gaseous Ir(CO)(PMe3), name: carbonyl(trimethylphosphine)iridium by binary-encounter-Bethe (BEB) theory on G0W0 levels//ωB97X-D3(BJ) (remark: not checked against measurements) -> electron-impact total ionization cross section (TICS) at 8 eV 0.279 Å², electron-impact total ionization cross section (TICS) at 10 eV 1.82 Å², electron-impact total ionization cross section (TICS) at 12 eV 3.54 Å², electron-impact total ionization cross section (TICS) at 15 eV 6.23 Å², electron-impact total ionization cross section (TICS) at 20 eV 11.7 Å², electron-impact total ionization cross section (TICS) at 30 eV 19.0 Å²